Calculated properties

We ran DFT-PBE on BiKRb2 (space group F-43m, no. 216) and found that its bulk modulus B0 is 10 GPa.

We ran PBE+D3(BJ) on MoNbS2Se2 (space group P3m1, no. 156) (biaxially strained by -0.8% in the (0001) plane) and found that its lattice constant a is 3.260 angstrom and its c-axis lattice parameter is 12.37 angstrom.

We ran PBE+D3(BJ) on the (11-20) surface of Al4N3P (space group P3m1) (8.2 Å film) and found that its electron affinity χ is 3.5 eV.

When TaNbO5 (space group Cm) is calculated with DFT-PBEsol, the atomic volume is 14 Å³/atom.